Simulation summary

rearranged form of hydroxylated tetragonal SrTiO3(001), SrO-ended, with OH that bridge two Sr and lattice OH, after replacing 1.7 OH per nm² by F, reaction OH(surface) + HF(g) → F(surface) + H2O(g), 1.21 nm² cell
functional: r2SCAN+rVV10
remark: not checked against measurements
mean reaction energy between zero coverage and this coverage: -0.80 eV
mean reaction energy between 0.8 nm⁻² and this coverage: -0.79 eV

initially bare Si(111), with adatoms and rest atoms (2×2), after adsorbing 7.8 I per nm², reaction 1/2 I2(g) → I(surface), 1.53 nm² cell
functional: rev-vdW-DF2//r2SCAN+rVV10
remark: r2SCAN+rVV10 missed its lab check on metals; a rebuilt layer, which a real surface needn't reach
mean reaction energy between zero coverage and this coverage: -1.56 eV
mean reaction energy between 5.2 nm⁻² and this coverage: -1.04 eV

initially bare Ag(100), after adsorbing 12.0 O per nm², reaction H2O(g) → O(surface) + H2(g), 1.33 nm² cell
functional: rev-vdW-DF2//r2SCAN+rVV10
remark: r2SCAN+rVV10 missed its lab check; a rebuilt layer, which a real surface needn't reach
mean reaction energy between zero coverage and this coverage: 1.96 eV

initially bare Mo(211), after adsorbing 8.3 Br per nm², reaction 1/2 Br2(g) → Br(surface), 0.97 nm² cell
functional: rev-vdW-DF2//r2SCAN+rVV10
remark: r2SCAN+rVV10 missed its lab check; r2SCAN+rVV10's magnetism here may be an artefact
mean reaction energy between zero coverage and this coverage: -2.65 eV
mean reaction energy between 6.2 nm⁻² and this coverage: -2.20 eV

rhodium (111) surface, bare before adsorption, with 12.1 × 10¹⁴ N atoms/cm² adsorbed, reaction NH3(g) → N(surface) + 3/2 H2(g), surface unit cell of 0.75 nm²
functional: rev-vdW-DF2//r2SCAN+rVV10
remark: r2SCAN+rVV10 missed its lab check; a rebuilt layer, which a real surface needn't reach; r2SCAN+rVV10's magnetism here may be an artefact
mean reaction energy between zero coverage and this coverage: 1.17 eV

restructured fluorinated rutile-TiO₂(110) slab with bridging and terminal F, 3.5 O per square nanometre each swapped for 2 F, reaction O(surface) + 2 HF(g) → 2 F(surface) + H2O(g), surface unit cell of 1.15 nm²
functional: rev-vdW-DF2//r2SCAN+rVV10
remark: not checked against measurements; a rebuilt layer, which a real surface needn't reach; sensitive to the slab's thickness
mean reaction energy between zero coverage and this coverage: -0.93 eV
mean reaction energy between 2.6 nm⁻² and this coverage: -0.77 eV

clean GaAs(110) surface after uptake of 5.9 H atoms/nm², reaction 1/2 H2(g) → H(surface), surface unit cell of 1.35 nm²
functional: rev-vdW-DF2//r2SCAN+rVV10
remark: r2SCAN+rVV10 missed its lab check on metals
mean reaction energy between zero coverage and this coverage: -0.05 eV
mean reaction energy between 4.4 nm⁻² and this coverage: -0.03 eV

initially bare diamond(100), with symmetric dimers (2×1), after adsorbing 1.0 HCl per nm², reaction HCl(g) → HCl(surface, split or whole), 1.01 nm² cell
functional: RPBE//r2SCAN+rVV10
remark: r2SCAN+rVV10 missed its lab check on metals; r2SCAN+rVV10's magnetism here may be an artefact
mean reaction energy between zero coverage and this coverage: -2.71 eV

niobium (110) surface, bare before adsorption, with 19.6 × 10¹⁴ N atoms/cm² adsorbed, reaction NH3(g) → N(surface) + 3/2 H2(g), surface unit cell of 0.92 nm²
functional: r2SCAN+rVV10
remark: this method missed its lab check
mean reaction energy between zero coverage and this coverage: -1.70 eV

dimer-reconstructed Ge(100)-(2×1) surface, each dimer atom capped by one H, after uptake of 1.6 HF nm⁻², reaction HF(g) → HF(surface, split or whole), surface unit cell of 1.28 nm²
functional: RPBE//r2SCAN+rVV10
remark: r2SCAN+rVV10 missed its lab check on metals; a rebuilt layer, which a real surface needn't reach
mean reaction energy between zero coverage and this coverage: -0.12 eV
mean reaction energy between 0.8 nm⁻² and this coverage: -0.22 eV

4H-SiC(0001), with one H on each top Si atom, after replacing 3.1 H per nm² by Br, reaction H(surface) + HBr(g) → Br(surface) + H2(g), 0.98 nm² cell
functional: (RPA+rSE)@PBEsol//r2SCAN+rVV10
remark: r2SCAN+rVV10 missed its lab check on metals; on the hexagonally stacked one of this polytype's two terraces
mean reaction energy between zero coverage and this coverage: -1.00 eV

ruthenium (10-10) surface, bare before adsorption, with 13.1 × 10¹⁴ S atoms/cm² adsorbed, reaction S(g) → S(surface), surface unit cell of 0.92 nm²
functional: r2SCAN+rVV10
remark: this method missed its lab check; a rebuilt layer, which a real surface needn't reach; r2SCAN+rVV10's magnetism here may be an artefact
mean reaction energy between zero coverage and this coverage: -4.91 eV

initially bare NbN(100), after replacing 5.2 N per nm² by 3 Cl each, reaction N(surface) + 3/2 Cl2(g) → 3 Cl(surface) + 1/2 N2(g), surface unit cell of 0.78 nm²
functional: r2SCAN+rVV10
remark: not checked against measurements; a rebuilt layer, which a real surface needn't reach; the slab may be too thin
mean reaction energy between zero coverage and this coverage: -4.37 eV

palladium (111) surface, bare before adsorption, with 3.8 × 10¹⁴ Cl atoms/cm² adsorbed, reaction 1/2 Cl2(g) → Cl(surface), surface unit cell of 0.79 nm²
functional: RPBE//r2SCAN+rVV10
remark: r2SCAN+rVV10 missed its lab check; its electronic state is in doubt; r2SCAN+rVV10's magnetism here may be an artefact
mean reaction energy between zero coverage and this coverage: -1.28 eV
mean reaction energy between 1.3 nm⁻² and this coverage: -1.26 eV

initially bare Au(100), after adsorbing 0.7 S per nm², reaction S(g) → S(surface), 1.34 nm² cell
functional: RPBE//r2SCAN+rVV10
remark: r2SCAN+rVV10 missed its lab check
mean reaction energy between zero coverage and this coverage: -3.10 eV

α-quartz SiO₂(0001) surface bearing 9.7 geminal silanols per nm², with 6.3 OH per nm² then replaced by Cl, reaction OH(surface) + HCl(g) → Cl(surface) + H2O(g), surface unit cell of 1.44 nm²
functional: rev-vdW-DF2//r2SCAN+rVV10
remark: not checked against measurements; a rebuilt layer, which a real surface needn't reach
mean reaction energy between 3.5 nm⁻² and this coverage: 0.41 eV